DFT results

| Compound | Space group | Method | Compression modulus [GPa] |
|---|---|---|---|
| HfGeTe | P4/nmm | r2SCAN | 41 |
| CuBe4O5 | C2 | r2SCAN+U | 204 |
| Sc4TaNb3O16 (scandium tantalum niobium oxide) | Pmm2 | r2SCAN | 205 |
| Sr2TiVO6 (strontium titanium vanadium oxide) | I4/mmm | r2SCAN+U | 182 |